Relaxed structures from a DFT study of these cases:
- an O vacancy with added H and F near the interface of orthorhombic Hf0.5Zr0.5O2(100) on amorphous SiO2
- an O vacancy near the interface of orthorhombic Hf0.5Zr0.5O2(100) on amorphous SiO2

They can include metastable forms and reference structures, such as a clean host or a free molecule. Learned potentials proposed many of the starting structures, and made any amorphous part.

A periodic cell (FHHf25O173Si37Zr25), relaxed in r2SCAN:
262
Lattice="11.3069 0 0 0.0483 11.343 0 0 0 25.8547" pbc="T T T"
O 9.683 8.007 0.017
O 11.189 10.286 0.038
O 6.738 1.069 0.139
O 2.876 6.019 0.19
O 4.943 7.656 0.235
O 9.31 1.877 0.265
O 0.333 6.787 0.34
O 7.26 8.847 0.254
O 4.887 4.126 0.397
O 2.448 10.931 0.386
Zr 9.111 4.126 0.937
Hf 1.089 4.976 0.942
Zr 2.427 1.854 0.96
Hf 3.556 9.308 1.07
Zr 11.294 8.623 1.198
Hf 5.919 2.781 1.348
Zr 4.65 5.842 1.307
Zr 6.836 10.705 1.271
Hf 10.465 0.623 1.44
Hf 8.231 7.412 1.407
O 8.802 10.745 1.739
O 4.259 1.603 1.78
O 10.914 3.688 1.822
O 6.6 6.207 1.859
O 1.859 8.455 1.889
O 7.692 3.329 2.42
O 2.029 3.428 2.435
O 5.322 10.098 2.408
O 0.939 1.103 2.476
O 8.9 5.617 2.582
O 9.915 7.937 2.569
O 6.494 1.032 2.732
O 3.221 5.599 2.685
O 4.16 7.931 2.664
O 11.039 10.249 2.694
O 0.706 6.125 2.946
O 5.292 4.034 2.999
O 7.486 8.685 2.969
O 3.011 10.735 3.043
O 9.787 1.627 3.112
Zr 4.606 0.523 3.625
Zr 0.265 2.866 3.62
Zr 2.422 7.339 3.628
Zr 7.062 5.126 3.65
Zr 9.273 9.708 3.731
Hf 7.951 1.823 4.019
Hf 3.429 4.089 4.026
Hf 10.307 6.311 4.017
Hf 5.649 8.604 3.965
Hf 1.257 10.899 3.995
O 3.483 1.994 4.459
O 10.325 4.244 4.515
O 5.82 6.54 4.466
O 1.24 8.807 4.504
O 8.086 11.11 4.524
O 5.058 10.348 5.035
O 0.503 1.302 5.064
O 7.297 3.565 5.06
O 2.75 5.826 5.139
O 9.57 8.104 5.065
O 1.674 3.572 5.228
O 8.469 5.84 5.223
O 6.172 1.305 5.316
O 3.942 8.094 5.266
O 10.71 10.399 5.285
O 4.687 4.263 5.713
O 0.175 6.529 5.725
O 6.963 8.82 5.676
O 2.457 11.092 5.737
O 9.161 2.017 5.767
Zr 2.298 1.82 6.298
Zr 9.114 4.092 6.303
Zr 4.574 6.361 6.288
Zr 0.076 8.646 6.284
Zr 6.851 10.899 6.287
Hf 10.369 0.647 6.639
Hf 8.126 7.438 6.597
Hf 3.633 9.686 6.623
Hf 5.863 2.889 6.652
Hf 1.362 5.15 6.666
O 6.432 6.25 7.109
O 1.925 8.539 7.126
O 4.142 1.739 7.169
O 10.952 3.978 7.173
O 8.684 10.837 7.18
O 0.831 1.149 7.675
O 7.628 3.44 7.723
O 3.15 5.664 7.708
O 9.893 7.971 7.657
O 5.392 10.236 7.654
O 8.784 5.701 7.85
O 6.533 1.148 7.95
O 2.002 3.402 7.916
O 4.267 7.986 7.875
O 11.054 10.236 7.853
O 7.511 8.573 8.335
O 9.765 1.753 8.431
O 5.251 3.964 8.405
O 0.749 6.276 8.356
O 3.037 10.819 8.388
Zr 4.746 0.64 8.932
Zr 6.942 5.239 8.921
Zr 2.493 7.458 8.907
Zr 9.237 9.745 8.892
Zr 0.187 2.894 8.972
Hf 10.206 6.435 9.203
Hf 1.203 10.884 9.224
Hf 7.913 1.954 9.334
Hf 3.427 4.1 9.317
Hf 5.696 8.692 9.291
O 5.674 6.608 9.689
O 1.206 8.81 9.668
O 10.31 4.368 9.83
O 3.544 1.989 9.944
O 8.283 11.287 10.005
O 9.594 8.169 10.249
O 5.13 10.459 10.242
O 0.591 1.271 10.277
O 2.72 5.851 10.262
O 7.283 3.729 10.416
O 8.41 5.989 10.421
O 10.692 10.406 10.395
O 6.153 1.47 10.597
O 1.634 3.571 10.555
O 3.881 8.22 10.577
O 4.639 4.304 11.042
O 11.314 6.56 11.038
O 6.973 8.925 10.956
O 9.097 2.205 11.074
O 2.288 10.895 11.141
Zr 2.29 1.649 11.492
Zr 9.039 4.278 11.508
Zr 4.435 6.417 11.478
Zr 0.125 8.687 11.465
Hf 9.78 0.386 11.69
Zr 6.653 10.958 11.653
Hf 1.202 5.213 11.864
Hf 8.23 7.581 11.868
Hf 5.906 3.074 12.112
O 6.381 6.364 12.174
O 1.812 8.297 12.325
Hf 3.345 9.547 12.338
O 10.909 3.828 12.437
O 8.368 10.909 12.595
H 0.667 1.366 12.763
O 2.948 5.834 12.829
O 9.88 8.29 12.893
O 3.503 0.98 12.974
O 8.816 5.816 13.006
O 10.965 10.479 12.976
O 6.103 1.277 13.115
O 5.179 10.389 13.12
O 1.902 3.24 13.154
O 7.468 3.822 13.232
O 4.615 7.731 13.224
F 9.993 1.739 13.397
Si 0.186 2.653 13.402
O 4.522 3.432 13.555
Si 6.105 7.217 13.6
O 7.294 8.263 13.569
Si 4.826 0.518 13.807
O 0.727 5.836 13.756
Si 10.328 9.395 14.029
Si 7.846 5.157 14.164
O 2.734 9.871 14.22
Si 3.111 3.482 14.325
Si 2.201 6.104 14.322
O 6.508 6.001 14.641
O 0.3 8.803 14.805
O 0.207 2.755 14.98
O 2.821 4.849 15.138
O 2.466 7.421 15.194
Si 1.869 8.933 15.196
O 9.202 9.659 15.16
O 4.823 0.696 15.426
O 2.895 2.328 15.445
O 8.741 4.982 15.493
O 0.413 0.3 16.044
Si 11.223 1.82 16.252
Si 4.133 1.862 16.363
O 9.561 7.363 16.43
O 9.621 1.747 16.513
O 5.076 3.188 16.542
Si 9.233 8.949 16.634
Si 9.453 5.776 16.73
O 1.79 9.512 16.728
O 10.839 5 17.073
Si 0.573 10.478 17.187
O 7.523 3.087 17.301
O 7.804 9.125 17.43
O 10.463 9.684 17.42
O 0.628 2.619 17.465
Si 8.76 2.204 17.801
Si 6.069 3.593 17.755
O 3.693 1.426 17.869
O 8.662 5.61 18.115
Si 11.113 3.822 18.174
O 6.129 5.167 18.168
O 8.188 0.908 18.569
O 0.896 11.289 18.551
O 9.742 3.118 18.724
Si 7.096 8.925 18.903
O 5.601 2.742 19.049
Si 7.368 5.827 19.022
O 5.479 9.067 19.184
Si 4.272 1.865 19.338
O 7.333 7.397 19.339
O 0.664 4.368 19.395
O 1.31 6.932 19.73
Si 8.467 0.1 19.937
O 7.802 9.998 19.887
Si 0.322 10.953 20.022
O 4.704 0.54 20.132
O 10.081 11.278 20.149
O 0.526 9.374 20.167
O 3.322 2.688 20.384
O 7.509 5.072 20.438
Si 1.182 5.469 20.414
O 3.093 8.793 20.42
Si 1.574 8.263 20.619
Si 4.703 8.819 20.61
O 2.647 5.118 20.965
O 1.016 0.463 21.155
O 7.944 0.98 21.168
O 5.105 4.391 21.195
Si 3.599 3.923 21.434
O 5.172 7.457 21.357
Si 4.706 0.178 21.715
Si 6.604 4.644 21.703
O 0.193 5.556 21.697
O 5.108 9.955 21.699
O 1.15 7.947 22.157
O 7.229 3.292 22.303
O 3.286 0.419 22.389
Si 7.248 1.692 22.406
O 5.759 1.083 22.54
Si 1.717 0.668 22.577
O 6.51 5.8 22.838
Si 0.478 6.641 22.868
Si 5.459 7.034 22.898
O 3.423 3.669 23.034
O 1.424 2.151 23.161
O 4.09 6.676 23.668
O 10.417 6.814 23.702
O 1.241 10.938 23.685
O 8.107 1.392 23.756
O 6.16 8.237 23.75
O 1.617 6.188 23.907
Si 2.541 2.864 24.137
Si 2.834 6.946 24.687
O 3.33 1.744 24.978
O 2.658 8.479 25.173
Si 7.936 1.902 25.259
Si 10.191 6.462 25.282
Si 5.875 8.686 25.258
Si 1.144 11.115 25.271
O 1.889 3.599 25.486
O 10.686 4.808 25.516
O 7.447 3.406 25.622
O 5.203 10.112 25.64
O 0.6 1.242 25.795
O 8.642 5.914 25.819

A periodic cell (FHHf25O173Si37Zr25, charge +2), relaxed in r2SCAN:
262
Lattice="11.3069 0 0 0.0483 11.343 0 0 0 25.8547" pbc="T T T"
O 11.194 10.277 0.05
O 2.859 5.99 0.123
O 6.733 1.075 0.162
O 4.916 7.678 0.245
O 7.26 8.843 0.239
O 9.309 1.894 0.288
O 0.346 6.775 0.302
O 4.879 4.148 0.39
O 2.47 10.937 0.351
Zr 2.407 1.856 0.985
Zr 9.105 4.116 0.957
Hf 1.081 4.98 0.991
Hf 3.603 9.371 1.145
Zr 11.316 8.606 1.184
Hf 5.915 2.793 1.349
Zr 4.656 5.867 1.299
Zr 6.852 10.704 1.265
Hf 10.47 0.624 1.44
Hf 8.236 7.409 1.388
O 8.81 10.752 1.731
O 4.251 1.614 1.774
O 10.917 3.692 1.84
O 6.604 6.214 1.845
O 1.891 8.46 1.859
O 7.689 3.335 2.43
O 2.028 3.426 2.447
O 5.329 10.106 2.406
O 0.95 1.104 2.471
O 9.918 7.945 2.542
O 3.189 5.607 2.635
O 8.901 5.627 2.584
O 6.488 1.047 2.74
O 4.175 7.938 2.691
O 11.055 10.247 2.69
O 0.702 6.153 2.919
O 5.292 4.069 2.986
O 7.496 8.697 2.956
O 3.026 10.727 2.997
O 9.799 1.63 3.115
Zr 4.623 0.542 3.634
Zr 0.264 2.872 3.643
Zr 2.437 7.348 3.641
Zr 7.074 5.141 3.656
Zr 9.283 9.721 3.721
Hf 7.962 1.838 4.025
Hf 3.445 4.11 4.019
Hf 10.312 6.333 4.018
Hf 5.676 8.616 3.982
Hf 1.27 10.909 3.993
O 3.51 2.018 4.449
O 10.351 4.272 4.518
O 5.845 6.562 4.465
O 1.268 8.825 4.491
O 8.099 11.125 4.516
O 5.083 10.371 5.041
O 0.527 1.311 5.054
O 7.314 3.587 5.062
O 2.778 5.844 5.115
O 9.59 8.125 5.053
O 1.698 3.589 5.241
O 8.491 5.863 5.226
O 6.192 1.329 5.327
O 3.966 8.115 5.285
O 10.744 10.415 5.283
O 4.705 4.287 5.707
O 0.214 6.564 5.705
O 6.982 8.848 5.683
O 2.506 11.121 5.709
O 9.189 2.046 5.76
Zr 2.336 1.842 6.302
Zr 9.129 4.119 6.309
Zr 4.607 6.378 6.295
Zr 0.09 8.671 6.287
Zr 6.879 10.932 6.3
Hf 10.395 0.672 6.629
Hf 8.148 7.466 6.6
Hf 3.679 9.725 6.63
Hf 5.889 2.919 6.666
Hf 1.389 5.18 6.663
O 6.464 6.269 7.109
O 1.949 8.608 7.129
O 4.157 1.791 7.199
O 10.971 4.026 7.179
O 8.713 10.874 7.152
O 0.861 1.183 7.645
O 9.914 8.005 7.645
O 7.659 3.476 7.727
O 3.172 5.71 7.691
O 5.432 10.289 7.694
O 8.816 5.734 7.861
O 4.308 8.035 7.884
O 11.061 10.277 7.869
O 6.54 1.224 7.97
O 2.015 3.453 7.952
O 0.782 6.341 8.335
O 7.54 8.609 8.336
O 9.799 1.798 8.432
O 5.281 4.018 8.411
O 3.078 10.869 8.388
Zr 6.986 5.27 8.926
Zr 2.529 7.504 8.882
Zr 9.219 9.814 8.912
Zr 4.775 0.689 8.991
Zr 0.203 2.951 8.969
Hf 10.243 6.504 9.187
Hf 1.238 10.935 9.182
Hf 3.475 4.097 9.338
Hf 5.732 8.78 9.311
Hf 7.962 1.962 9.351
O 5.753 6.687 9.683
O 1.244 8.873 9.669
O 10.407 4.449 9.871
O 8.156 11.287 9.866
O 3.557 2.028 9.988
O 0.614 1.316 10.211
O 2.779 5.89 10.237
O 9.654 8.237 10.248
O 5.134 10.522 10.338
O 7.366 3.752 10.418
O 8.473 6.037 10.424
O 10.705 10.499 10.434
O 6.214 1.529 10.645
O 1.681 3.606 10.645
O 3.927 8.28 10.55
O 4.73 4.368 11.033
O 0.09 6.676 10.993
O 7.058 9.002 10.967
O 9.24 2.249 11.141
O 2.263 10.95 11.128
Zr 4.534 6.479 11.442
Zr 9.088 4.33 11.518
Zr 0.174 8.779 11.469
Zr 2.233 1.677 11.574
Zr 6.835 11.038 11.697
Hf 10.22 0.572 11.789
Hf 1.292 5.341 11.763
Hf 8.302 7.624 11.853
Hf 5.956 3.104 12.11
O 6.461 6.44 12.169
O 1.945 8.36 12.245
Hf 3.477 9.677 12.253
H 0.489 1.474 12.527
O 10.933 4.021 12.536
O 8.591 11.212 12.526
O 3.082 5.832 12.781
O 9.938 8.329 12.89
O 3.536 0.943 12.961
O 8.861 5.875 13.029
O 5.278 10.427 13.149
O 11.073 10.463 13.062
O 6.157 1.329 13.157
O 7.5 3.883 13.225
O 4.679 7.799 13.184
O 1.877 3.268 13.344
O 4.527 3.411 13.541
O 7.348 8.367 13.544
O 0.902 6.115 13.625
Si 6.167 7.303 13.586
Si 4.88 0.55 13.818
Si 0.276 3.359 13.847
Si 10.4 9.364 14.088
O 2.724 9.903 14.127
Si 7.88 5.207 14.173
Si 2.386 6.213 14.264
Si 3.196 3.535 14.409
O 10.857 2.067 14.46
O 6.567 6.098 14.638
O 0.372 8.719 14.819
F 0.29 4.324 15.071
O 2.939 4.955 15.124
O 2.648 7.503 15.167
Si 1.938 8.963 15.181
O 9.261 9.631 15.201
O 4.794 0.721 15.434
O 2.874 2.386 15.501
O 8.746 4.946 15.508
O 0.246 0.131 15.989
Si 10.883 1.586 16.035
Si 4.101 1.852 16.408
O 9.473 7.328 16.441
O 9.343 1.502 16.491
O 5.022 3.191 16.589
Si 9.231 8.916 16.683
O 1.859 9.556 16.702
Si 9.381 5.756 16.789
O 0.378 2.597 17.022
O 10.773 5.071 17.226
Si 0.569 10.416 17.195
O 7.454 3.071 17.36
O 7.816 9.139 17.486
O 10.511 9.553 17.468
Si 8.636 2.098 17.821
Si 6.005 3.585 17.817
O 3.655 1.382 17.896
Si 11.064 3.707 18.051
O 8.537 5.544 18.123
O 6.027 5.151 18.246
O 0.88 11.301 18.516
O 9.736 2.968 18.644
O 8.053 0.858 18.658
Si 7.077 8.899 18.944
O 5.547 2.704 19.093
Si 7.29 5.8 19.075
O 5.453 9.026 19.179
O 0.713 4.119 19.279
Si 4.235 1.807 19.372
O 7.319 7.371 19.371
O 1.155 6.782 19.608
Si 8.447 0.036 19.989
O 0.565 9.309 20.042
O 7.752 9.948 19.976
Si 0.319 10.888 19.98
O 10.07 11.184 20.085
O 4.682 0.481 20.153
Si 1.116 5.305 20.288
O 3.059 8.54 20.317
O 3.276 2.618 20.416
O 7.459 5.032 20.482
Si 1.508 8.105 20.488
Si 4.647 8.71 20.572
O 2.606 5.074 20.853
O 1.002 0.368 21.148
O 8.032 0.928 21.248
O 5.05 4.363 21.221
O 5.211 7.388 21.335
Si 3.538 3.9 21.406
O 0.161 5.382 21.613
Si 4.669 0.095 21.728
Si 6.55 4.583 21.737
O 4.921 9.849 21.699
O 1.05 7.816 22.023
O 7.136 3.209 22.323
O 3.276 0.45 22.424
Si 7.239 1.612 22.437
Si 1.692 0.618 22.565
O 5.792 0.907 22.557
Si 0.43 6.506 22.759
O 6.473 5.734 22.885
Si 5.466 7.003 22.884
O 3.305 3.7 23.011
O 1.37 2.088 23.182
O 4.065 6.691 23.629
O 10.393 6.698 23.64
O 1.238 10.885 23.684
O 8.107 1.371 23.794
O 1.589 6.135 23.821
O 6.151 8.209 23.751
Si 2.472 2.864 24.114
Si 2.786 6.901 24.606
O 3.342 1.805 24.981
Si 10.196 6.428 25.234
O 2.593 8.414 25.182
Si 5.865 8.681 25.249
Si 7.934 1.905 25.278
Si 1.141 11.101 25.263
O 1.841 3.59 25.489
O 10.694 4.788 25.537
O 7.436 3.409 25.644
O 5.196 10.111 25.642
O 0.605 1.23 25.79
O 8.654 5.896 25.814
O 9.705 7.979 25.831

A periodic cell (FHHf25O173Si37Zr25, charge +2), relaxed in r2SCAN:
262
Lattice="11.3069 0 0 0.0483 11.343 0 0 0 25.8547" pbc="T T T"
O 11.167 10.284 0.011
O 6.723 1.078 0.129
O 2.852 6.015 0.119
O 4.929 7.665 0.199
O 7.25 8.844 0.241
O 9.295 1.893 0.278
O 0.326 6.779 0.279
O 2.428 10.923 0.341
O 4.857 4.112 0.39
Zr 2.417 1.843 0.918
Zr 9.104 4.122 0.915
Hf 1.078 4.973 0.893
Hf 3.541 9.298 1.001
Zr 11.283 8.608 1.145
Zr 4.628 5.852 1.245
Zr 6.821 10.703 1.231
Hf 5.908 2.779 1.33
Hf 10.459 0.613 1.405
Hf 8.221 7.399 1.368
O 8.787 10.739 1.723
O 4.248 1.592 1.754
O 10.912 3.698 1.806
O 6.578 6.197 1.835
O 1.851 8.45 1.853
O 0.928 1.096 2.439
O 7.684 3.328 2.41
O 2.028 3.416 2.429
O 5.318 10.094 2.377
O 9.907 7.931 2.528
O 3.216 5.593 2.64
O 8.888 5.614 2.565
O 4.156 7.927 2.628
O 6.486 1.029 2.722
O 11.035 10.236 2.662
O 0.7 6.135 2.917
O 5.287 4.011 3.005
O 7.482 8.664 2.957
O 3.004 10.736 3.012
O 9.784 1.623 3.094
Zr 4.593 0.515 3.579
Zr 0.261 2.861 3.58
Zr 7.048 5.119 3.615
Zr 2.414 7.335 3.573
Zr 9.257 9.705 3.677
Hf 5.64 8.597 3.921
Hf 1.25 10.892 3.945
Hf 7.948 1.822 3.986
Hf 3.428 4.082 3.988
Hf 10.301 6.309 3.977
O 3.49 1.989 4.447
O 10.329 4.249 4.499
O 5.811 6.534 4.459
O 1.244 8.801 4.484
O 8.087 11.108 4.51
O 0.507 1.289 5.015
O 7.297 3.563 5.049
O 9.572 8.099 5.033
O 5.063 10.345 5.004
O 2.753 5.821 5.106
O 1.676 3.565 5.228
O 8.458 5.841 5.202
O 3.936 8.095 5.244
O 10.703 10.391 5.248
O 6.173 1.308 5.325
O 9.165 2.025 5.749
O 4.681 4.257 5.725
O 0.176 6.526 5.712
O 6.956 8.818 5.661
O 2.465 11.088 5.709
Zr 2.308 1.806 6.25
Zr 4.567 6.354 6.245
Zr 0.074 8.642 6.228
Zr 9.114 4.093 6.255
Zr 6.852 10.894 6.253
Hf 8.125 7.439 6.548
Hf 10.374 0.637 6.565
Hf 5.868 2.881 6.633
Hf 1.367 5.147 6.628
Hf 3.652 9.688 6.572
O 6.423 6.247 7.117
O 1.927 8.556 7.117
O 4.13 1.771 7.194
O 10.956 3.982 7.154
O 8.679 10.853 7.164
O 0.82 1.149 7.592
O 9.886 7.978 7.626
O 5.391 10.248 7.629
O 7.624 3.452 7.717
O 3.147 5.663 7.69
O 8.791 5.702 7.824
O 11.053 10.232 7.812
O 2.002 3.403 7.95
O 4.277 7.994 7.86
O 6.524 1.167 7.974
O 7.511 8.576 8.323
O 9.769 1.761 8.416
O 0.758 6.282 8.354
O 3.054 10.829 8.378
O 5.255 3.949 8.478
Zr 2.49 7.474 8.836
Zr 4.716 0.652 8.937
Zr 0.166 2.887 8.913
Zr 6.953 5.25 8.875
Zr 9.227 9.766 8.854
Hf 10.197 6.465 9.141
Hf 1.207 10.87 9.136
Hf 5.701 8.725 9.248
Hf 7.94 1.929 9.301
Hf 3.434 4.02 9.305
O 5.662 6.606 9.713
O 1.217 8.812 9.662
O 10.359 4.395 9.828
O 3.529 1.974 10.041
O 8.306 11.295 9.983
O 0.647 1.255 10.125
O 2.756 5.829 10.249
O 9.595 8.185 10.226
O 5.182 10.477 10.209
O 7.299 3.717 10.41
O 8.409 5.991 10.383
O 10.708 10.434 10.352
O 6.225 1.451 10.622
O 1.631 3.57 10.627
O 3.873 8.233 10.571
O 6.998 8.953 10.944
O 11.301 6.59 11.012
O 9.164 2.251 11.139
O 4.609 4.285 11.219
O 2.261 10.879 11.198
Zr 4.463 6.467 11.446
Zr 0.098 8.727 11.434
Zr 9.082 4.309 11.476
Zr 2.134 1.587 11.585
Hf 1.271 5.282 11.63
Hf 9.941 0.444 11.664
Zr 6.72 10.932 11.674
Hf 8.22 7.572 11.823
Hf 6.041 3.001 11.983
O 6.379 6.385 12.161
O 1.764 8.214 12.312
Hf 3.29 9.486 12.334
O 10.944 4.102 12.471
F 0.251 1.452 12.585
O 8.425 11.146 12.605
H 4.175 4.144 12.841
O 2.787 5.853 12.911
O 9.857 8.22 12.866
O 10.931 10.376 12.941
O 8.793 5.819 12.987
O 3.446 1.133 13.061
O 6.043 1.326 13.148
O 5.095 10.43 13.052
O 7.473 3.808 13.218
O 4.587 7.695 13.228
O 1.87 3.343 13.444
O 7.264 8.308 13.524
O 4.48 3.581 13.603
Si 6.107 7.233 13.592
Si 4.77 0.528 13.795
Si 0.336 3.873 13.9
Si 10.27 9.327 14.01
Si 7.831 5.151 14.145
O 2.673 9.833 14.202
O 0.688 5.449 14.264
Si 2.234 6.05 14.477
Si 3.126 3.47 14.553
O 6.501 6.009 14.619
O 10.956 2.798 14.81
O 0.234 8.728 14.794
O 9.128 9.636 15.102
O 2.372 7.421 15.245
Si 1.784 8.952 15.208
O 2.991 4.887 15.308
O 4.782 0.624 15.426
O 8.742 4.991 15.464
O 2.891 2.28 15.576
O 0.321 0.351 15.901
Si 11.031 1.832 16.128
Si 4.155 1.742 16.45
O 9.467 7.391 16.434
O 9.491 1.628 16.541
O 5.078 3.09 16.548
Si 9.139 8.983 16.608
Si 9.393 5.805 16.736
O 1.69 9.603 16.698
O 10.806 5.069 17.05
Si 0.458 10.578 17.117
O 0.556 2.704 17.208
O 7.506 3.074 17.345
O 10.368 9.757 17.348
O 7.714 9.168 17.395
Si 6.044 3.562 17.777
O 3.721 1.311 17.94
Si 8.723 2.169 17.855
Si 11.104 3.839 18.092
O 6.069 5.142 18.146
O 8.602 5.565 18.098
O 0.674 0.104 18.456
O 8.165 0.903 18.664
O 9.775 3.096 18.678
Si 7.043 8.922 18.885
Si 7.308 5.809 19.005
O 5.577 2.721 19.069
O 5.439 9.08 19.193
O 0.712 4.33 19.295
O 7.281 7.382 19.262
Si 4.285 1.815 19.407
O 1.302 6.903 19.651
O 0.623 9.399 19.923
O 7.796 9.939 19.886
Si 8.456 0.037 19.995
Si 0.309 10.967 19.953
O 4.767 0.523 20.21
O 10.067 11.196 20.22
Si 1.178 5.442 20.343
O 3.3 2.643 20.405
O 7.466 5.059 20.418
O 3.09 8.721 20.449
Si 1.545 8.249 20.526
Si 4.694 8.787 20.629
O 2.635 5.098 20.912
O 1.054 0.429 21.087
O 7.915 0.878 21.234
O 5.081 4.364 21.186
O 5.217 7.421 21.332
Si 3.573 3.91 21.423
O 0.173 5.535 21.614
Si 6.581 4.605 21.693
O 5.081 9.904 21.744
Si 4.713 0.132 21.787
O 0.982 7.986 22.03
O 7.204 3.24 22.261
O 3.275 0.395 22.408
Si 7.232 1.647 22.439
Si 1.701 0.645 22.536
O 5.756 1.022 22.641
O 6.501 5.746 22.842
Si 0.417 6.648 22.774
Si 5.477 7.003 22.878
O 3.384 3.685 23.023
O 1.404 2.13 23.118
O 4.089 6.683 23.634
O 10.372 6.769 23.645
O 1.196 10.926 23.642
O 6.192 8.199 23.732
O 8.132 1.399 23.77
O 1.595 6.25 23.797
Si 2.507 2.852 24.101
Si 2.81 6.952 24.617
O 3.307 1.74 24.947
O 2.644 8.481 25.13
Si 10.173 6.446 25.231
Si 5.88 8.68 25.22
Si 1.119 11.11 25.227
Si 7.929 1.911 25.259
O 1.859 3.587 25.455
O 10.671 4.795 25.488
O 7.428 3.412 25.619
O 5.205 10.109 25.594
O 0.581 1.235 25.763
O 8.628 5.902 25.795
O 9.67 7.992 25.828
